Calculated properties

| crystal | space group | case | experiment | theory | remark | result |
|---|---|---|---|---|---|---|
| CaAgGa3 | I-4m2 | on the lattice of CaMgGa3 | - | r²SCAN | - | resistivity from phonons at 300 K (in the basal plane) 16.18 μΩ cm; resistivity from phonons at 300 K (along c) 18.62 μΩ cm; electron-phonon coupling constant λ 0.433; electrons' mean free path at 300 K 9.171 nm |
| RbBeBr3 | Cmc21 | - | - | r²SCAN-L | - | volume 30.5 Å³ per atom |
| NiWTe | P3m1 | - | - | optB88-vdW | - | elastic constant C44 -8.96 GPa |
| In₂CuAgSe₂S₂ | No. 1 | - | - | HSE | - | hole mass (harmonic mean over directions) 0.349 m_e; energy of mixing from AgCuIn2Se4 and AgCuIn2S4 in the I-4 structure 2.710 meV/atom |
| ZrVW | P4/nmm | - | - | MACE-MPA-0 (machine-learned potential) | without LO-TO splitting | top optical phonon 251 cm⁻¹ |
| PbCr2O6 | P-31m | - | - | GGA-PBEsol | - | net moment 0.23 μB per atom |
| BeLiAs | No. 194 | - | - | GGA-PBEsol | - | energy of formation -0.44 eV per atom |
| Sr₂BaS₃ | No. 71 | - | - | HSEsol | - | transverse speed of sound in a polycrystal 2.843 km/s; elastic Debye temperature 307.7 K |
| Zn₂Ir₂LaB | No. 123 | - | - | mBEEF | - | energy of formation -0.55 eV per atom |
| CrTiSi₄C₆ | No. 25 | - | - | GGA-PBEsol | - | net moment 0.09 μB per atom |
| Cu2Ga4As2Se3S | C2 | - | - | GGA-PBEsol | - | volume 21.3 Å³ per atom |
| HgSbOSe | No. 5 | - | - | r²SCAN0 | - | calculated band gap 2.16 eV |
| InIrZrMg | No. 216 | - | - | PET-MAD-S 1.6 (machine-learned potential) | - | shear modulus (Hill average) 50.24 GPa; Young's modulus (Hill average) 133.3 GPa; elastic constant C11 163.3 GPa; elastic constant C12 110.0 GPa; elastic constant C44 76.75 GPa; Poisson's ratio (Hill average) 0.326 |
| Sr6Al4AsP7 | P1 | - | - | r²SCAN | - | static permittivity 14.9 |
| copper nitride (Cu₃N) | No. 221 | +2.25% isotropic strain within the (001) plane | Cu3N (Pm-3m): smallest direct gap = 1.9 eV (direct Tauc gap, N-rich film sputtered in N2+Ar at 5.0 Pa, surface oxidised, transmission) | r²SCAN | - | calculated smallest direct gap 0.876 eV |
| Sn₇Si | No. 160 | - | - | GGA-PBEsol | without LO-TO splitting | top optical phonon 310 cm⁻¹ |
| Ti2HfBi | P4/mmm | - | - | DFT-LDA | - | volume 18.8 Å³ per atom |
| CoW₂ | No. 69 | - | - | PET-OMAD-S (machine-learned potential) | - | shear modulus (Hill average) 116.7 GPa; Young's modulus (Hill average) 309.4 GPa; Poisson's ratio (Hill average) 0.325; longitudinal speed of sound in a polycrystal 5.133 km/s; transverse speed of sound in a polycrystal 2.612 km/s; elastic Debye temperature 363.3 K |
| Pb₂GeSiO₈ | No. 12 | - | - | optB86b-vdW | doubtful: it includes the strain energy of another functional's geometry | energy of formation -1.53 eV per atom |
| yttrium nickelate (YNiO₃) | No. 167 | - | - | GGA-PBEsol | - | density of states within about 0.2 eV of the Fermi level 0.399 states/eV per atom |
| Ga₂Ti₆N | No. 164 | - | - | vdW-DF2 | - | density of states within about 0.2 eV of the Fermi level 1.137 states/eV per atom |
| Zn₂Mg₂CdS₂Te₃ | No. 8 | - | - | WC | doubtful: it includes the strain energy of another functional's geometry | energy of mixing from CdZn4S2Te3 and CdMg4S2Te3 in the Cm structure 28.77 meV/atom |
| Ta3ZrC4 | P-6m2 | - | - | r²SCAN | - | energy of formation -0.69 eV per atom |
| YMn2In | R3m | - | - | GGA-PBEsol | doubtful | volume 19.3 Å³ per atom |
| K2SrSiO4 | I-42m | - | - | MACE-MPA-0 (machine-learned potential) | doubtful: the cell is unstable against strain in DFT | elastic constant C11 90.02 GPa; elastic constant C12 1.58 GPa; elastic constant C13 19.38 GPa; elastic constant C33 145.0 GPa; elastic constant C44 8.59 GPa |
| Ba3InO | Pm-3m | - | - | GGA-PBEsol | - | lattice constant a 5.417 Å; density 5.671 g/cm³; mean distance to the nearest neighbour 2.933 Å |
| FeLiF₄ | No. 65 | - | - | WC | - | largest spin moment on one atom 3.954 μB |
| GaHfCo₂ | No. 123 | - | - | GGA-PBEsol | - | volume 13.2 Å³ per atom |
| thortveitite-type scandium disilicate | - | uniaxial ε_[001] = +1%, ε_⊥ = 0 | - | MACE-MPA-0+D3(BJ) (machine-learned potential) | - | energy relative to the unstrained cell 0.874 meV/atom; uniaxial stress, positive in tension 2.384 GPa |
| CuRbTe | No. 187 | - | - | PET-OMat-S (machine-learned potential) | - | elastic constant C44 10.82 GPa; Poisson's ratio (Hill average) 0.235; longitudinal speed of sound in a polycrystal 3.192 km/s; transverse speed of sound in a polycrystal 1.878 km/s; elastic Debye temperature 195.7 K |
| AlCu₂Ti | No. 216 | at the lattice parameters of TiCu₂Ga | - | r²SCAN | without LO-TO splitting | top optical phonon 360 cm⁻¹ |
| β-indium monoselenide | - | +1% [11̄00] uniaxial strain | - | r²SCAN+D3(BJ) | - | volume 29.8 Å³ per atom |